When β-Ga2O3 (C2/m) with Ta on 8.33% of the Ga sites (3.2×10²¹ cm⁻³) (periodic array of neutral dopants, site beside 6 O, at the undoped r2SCAN lattice, site symmetry m, no spin-orbit coupling) is calculated with HSE06 on r2SCAN geometries (remark: not checked against measurements; dopant states pin the Fermi level, so the carrier count is an estimate), the E − E$_{VBM}$ of the second-lowest majority-spin Ta d level in the conduction band, band average is 6.52 eV, the E − E$_V$ at the bottom of the second-lowest majority-spin Ta d conduction-band level is 6.48 eV, the top of the next-to-lowest majority-spin-channel Ta d band inside the conduction band, referenced to the VBM is 6.60 eV, the occupied fraction of the second-lowest majority-spin Ta d-like level in the CB is 0.0 % and the Ta-projected weight of the second-lowest majority-spin Ta d level within the conduction band is 72 %.